gaseous tricarbonyl(methylcyclopentadienyl)manganese (Mn(MeCp)(CO)3), C atom (bonded to O and Mn; one of 3 alike), isolated molecule / r2SCAN ΔSCF on r2SCAN+rVV10 geometries (remark: its lab check passed, but lacked some of these elements) / C 1s ionization potential (IP, relative to vacuum, aligned to one experimental line) 292.56 eV / C 1s BE shift from C with 4 bonded H neighbors in CH4 vapor 1.72 eV / ΔBE_initial(C 1s) vs. C bonded to 4 H in CH4(g) 3.22 eV / C 1s core-level shift minus its initial-state part, relative to C bonded to 4 H in gas-phase CH4 -1.50 eV
unsupported 7-cation-layer (100) slab cleaved from ferroelectric o-HfO2 (Pca21), bulk polarization along c, pristine surfaces / r2SCAN+rVV10 (remark: not checked against measurements) / γ_surf (mean of both faces) 1.99 J m-2 / relative energy with the bulk monoclinic (P21/c) phase set to zero 492.9 meV per cation / ΔE_bulk of the parent phase relative to the m-phase (P21/c) 44.8 meV per cation / magnitude of the vacuum-level step across the film 0.01 eV
gaseous [Lu(OH)3]2 / PBE0-D3(BJ) / electric dipole moment 0.00 D / ε_HOMO -7.93 eV / computed energy difference between the LUMO and the HOMO 6.92 eV / ZPE 198.8 kJ/mol / S° at T = 298 K 534 J/(mol K) / harmonic vibrational frequency of the most intense IR band 268 cm⁻¹
amorphous Ga2O3, O atom (bonded to 3 Ga; 3.77 Å from the defect) at interstitial H (charge +1; as a hydroxyl; nearest metals Ga at 2.2 Å, Ga at 2.3 Å, Ga at 2.6 Å, Ga at 2.9 Å and Ga at 2.9 Å) / r2SCAN (remark: not checked against measurements; a learned potential made the glass; includes a lasting rearrangement of the glass; without the cell's charged background, about 0.2 eV higher per unit of positive charge; with the core hole its sign may differ) / initial-state O 1s core-level binding energy shift relative to the O average in the defect-free film 0.73 eV / O 1s binding energy shift without final-state effects, relative to the same atom in the absence of the defect 0.86 eV
orthorhombic (Pca2_1) Hf0.5Zr0.5O2(001) ferroelectric capacitor with Pd(111) electrodes at zero bias, 8 cation layers, ordered alloy, fcc Pd strained to match the film, abrupt interfaces, single domain, polarization referenced to cubic fluorite, layers numbered along the polarization direction / r2SCAN+rVV10 (remark: not checked against measurements; the electrode is strained by up to 5.4%) / average cation charge from Bader analysis in cation layer 7 2.67 e / average cation charge from Bader analysis in cation layer 8 2.47 e
amorphous SiO2 with 4.1×10¹⁴ OH/cm², tris(cyclopentadienyl)lanthanum adsorbed, in-plane cell area 1.45 nm² / ωB97M-V//r2SCAN+rVV10 (remark: not checked against measurements; one patch of a glass that a learned potential made; the slab has a lower form) / molecular adsorption energy (negative if bound) -1.59 eV
gaseous PHEt, name: ethylhydridophosphorus / ωB97X-D3(BJ) / vibrational zero-point energy 2.005 eV
pristine molybdenum (110) substrate, surface Mo atom (bonded to 10 Mo, and to C of the adsorbate; 0.2 Å above the adsorbate-free surface's top heavy atom) beside reacted thiophene (rearranged), adsorption density 0.89 nm⁻² / r2SCAN ΔSCF on r2SCAN+rVV10 geometries (remark: its lab check passed, but had no case like this; other products may be lower) / Fermi-referenced Mo 3d5/2 XPS binding energy calibrated to a single measured peak 227.87 eV / Mo 3d5/2 binding energy shift relative to the substrate peak -0.02 eV / Mo 3d5/2 CLS in the initial-state approximation, relative to the substrate peak 0.12 eV / relaxation contribution to the Mo 3d5/2 chemical shift with respect to the substrate peak -0.14 eV